DFT-HSE06 predicts that a pair made of a N atom occupying an O lattice site and a Ta atom occupying a Hf lattice site (NO–TaHf) in monoclinic HfO2 (charge -1, spin 1/2, on the O site with 4 Hf at a mean 2.20 Å, about C1 symmetry, nucleus: Hf with 6 O at 2.06 to 2.26 Å and 1 N at 2.11 Å, 3.48 Å from the atom with the most spin) (remark: hardly checked against measurements for such a metal; the isotropic part lacks core polarization) has an A_iso(¹⁷⁷Hf) of 20.7 MHz and a ¹⁷⁷Hf dipolar HFC A_dip (A∥ = A_iso + 2A_dip) of -0.58 MHz.